First-principles data

Calculations on Mn at the Σ3 (112)[1-10] symmetric tilt grain boundary in fcc Ir (one solute atom per 0.72 nm²) with DFT-PBEsol (remark: only its sign in r2SCAN was checked against measurements) yield a change in ideal work of separation per segregant atom, Rice-Wang thermodynamic model, segregant at its most favourable site on either fracture surface (negative if embrittling) of -0.11 eV.
Calculations on the gas-phase dissociation (CF3)2C=CH2⁺ → CF3C(CF2)CH2 + F⁺ (parent molecule: hexafluoroisobutene) with ωB97M-V//ωB97X-D3(BJ) (remark: not checked against measurements) yield an E_diss at 0 K of 10.98 eV.
Calculations on a Ga atom (neighbours O at 1.83, 1.83, 1.87 and 1.88 Å; nearest metal Ga at 2.91 Å; 2.17 Å from the defect) at an O vacancy (charge +2; the missing O was bonded to 4 Ga; nearest metals Ga at 2.1 Å, Ga at 2.2 Å, Ga at 2.3 Å, Ga at 2.4 Å and Ga at 3.3 Å) in amorphous Ga2O3 with HSE06 ΔSCF on r2SCAN geometries (remark: not checked against measurements; a learned potential made the glass; without the cell's charged background, about 0.2 eV higher per unit of positive charge) yield a Ga 2p core-level shift (CLS) from the mean Ga binding energy in the pristine film of 0.49 eV.
With ωB97X-D3(BJ), we obtain for gaseous TeO2Br2⁺ (doublet, cation of: dibromodioxotellurium) a shortest distance from the central tellurium atom to a ligand oxygen atom of 1.750 angstrom, a maximum centre-to-ligand Te–O distance of 1.914 angstrom, a r(Te-Br) (center to ligand) of 2.375 angstrom, a θ_Br-Te-Br of 107 degrees, a smallest angle subtended at tellurium by its bromine and oxygen neighbours of 96 degrees and a largest Br–Te–O bond angle of 119 degrees.